According to HSE06 (VASP, free layers: 2, layers: 6), oxygen adsorbed on Re(0001) has a O adsorption energy at 1/4 ML of -3.74 eV, a O adsorption energy from 1/4 to 1/2 ML of -3.57 eV, a O adsorption energy from 1/2 to 1 ML of -3.07 eV and a change in work function at 1/4 ML of 0.07 eV. According to PET-MAD (a learned potential), O on Pt/Zn/Pt(111) (ε = +3%) has a O adsorption energy at 1/4 ML of -1.88 eV, a O adsorption energy from 1/4 to 1/2 ML of -1.06 eV, a O adsorption energy from 1/2 to 1 ML of 0.304 eV and a upright O vibration at 1/4 ML of 425 cm⁻¹. According to PET-MAD (a learned potential), oxygen on two atomic layers of iridium supported on the (111) face of platinum (strain +0.6%) has a O adsorption energy at 1/4 ML of -2.84 eV, a O adsorption energy from 1/4 to 1/2 ML of -2.14 eV, a O adsorption energy from 1/2 to 1 ML of -1.23 eV and a upright O vibration at 1/4 ML of 442 cm⁻¹. At the r²SCAN (our DFT code) level, oxygen adsorbed on Ni(111) shows a O adsorption energy at 1/4 ML of -2.41 eV, a O adsorption energy from 1/4 to 1/2 ML of -1.70 eV, a O adsorption energy from 1/2 to 1 ML of 0.0172 eV and a upright O vibration at 1/4 ML of 514 cm⁻¹.